monoclinic SnSi₅Ge₆ (Cm) (+1.2% uniaxial strain along [100]) was studied in DFT-PBE, where its elastic strain energy equals 1.337 meV/atom and its stress along the uniaxial loading direction (positive for tension) equals 1.594 GPa.

Within DFT-PBE, NaLiTaNbO6 (R3) (+3% biaxial strain in the (11-20) plane, other dimensions held) is found to have a calculated band gap of 3.1 eV.

trigonal Pb₃S₂Se (P3̄m1) was studied in DFT-r2SCAN (remark: doubtful), where its effective mass of electrons equals 0.16 m_e.

Cs2Pt (P63/mmc) was studied in DFT-HSE06, where its calculated band gap equals 2.6 eV.

Within DFT-PBE, cubic ordered Ge₀.₁₂₅Si₀.₈₇₅ (P4̄3m) (-2% uniaxial strain along [111]) is found to have an elastic strain energy of 4.566 meV/atom and a stress along the uniaxial loading direction (positive for tension) of -3.479 GPa.

hexagonal Sc₄CdPb (P6̄m2) (+1% uniaxial strain along [1-100]) was studied in DFT-PBEsol, where its a-axis length equals 5.041 angstrom, its c equals 6.183 angstrom, its ρ equals 6.144 g/cc, its mean NN distance equals 2.953 angstrom, its shortest Pb–X distance (X in the first shell) equals 2.894 angstrom and its longest Pb–neighbour distance in the first coordination sphere equals 3.323 angstrom.

Within DFT-PBEsol, an atomically thin sheet of SrSn₃O₄ (remark: doubtful) is found to have a conduction band minimum below the vacuum level of 3.6 eV.

Al2PSb (P-4m2) (+2.4% shear strain between [110] and [001]) was studied in DFT-PBEsol, where its mean NN distance equals 2.466 angstrom, its shortest P–X distance (X in the first shell) equals 2.418 angstrom and its longest P–neighbour distance in the first coordination sphere equals 2.432 angstrom.